DFT results

crystal  case  theory  remark  result
Li-for-Ir substitution in amorphous Ir₄₅Ta₅₅  mean over sites  r2SCAN meta-GGA  a learned potential made the glass  Bader charge of Li 0.82 e; volume enclosed by the zero-flux surfaces around Li 2.8 Å³; atomic magnetic moment of Li 0 μ_B; nearest-neighbor distance of Li 2.51 Å
β-ZrF4(100) with one added ZrF4 unit  ligand transfer F* + SOCl2 → Cl* + SOFCl, which hands Cl to the added Zr atom (originally bonded to 6 F), 1.54 nm² cell  r2SCAN+rVV10  not checked against measurements  reactant adsorption energy before reaction (negative means binding) -1.00 eV; energy change of reaction, separated reactants to products after desorption 0.22 eV; final-state energy before desorption, relative to the separated reactants -0.18 eV; energy change on desorption of the gaseous product 0.40 eV